{"formula": "Na3WO4Cl", "sg": "P4/nmm", "case": "P substituting for O, 1 in 16", "xc": "DFT (r2SCAN)", "substitution energy [eV]": 5.8}
{"formula": "Y4RuCu2Zn", "sg": "R-3m", "case": "(11-20) slab, 12.2 Å film", "xc": "r2SCAN+D3(BJ)", "density of states within about 0.2 eV of the Fermi level [states/eV per atom]": 0.676}
{"formula": "CaMgAu2", "sg": "P4/mmm", "case": "neutral Mg antisite on the Ca site (Mg_Ca), 32-atom cell", "xc": "hybrid DFT (HSE06)", "density of states within about 0.4 eV of the Fermi level [states/eV per atom]": 0.330}
{"formula": "Bi6TeO12", "sg": "R-3", "case": "Ge substituting for Bi, 8.33% Ge", "xc": "DFT-PBEsol", "net spin moment of the cell [μB]": 1, "largest spin moment on one atom [μB]": 0.140}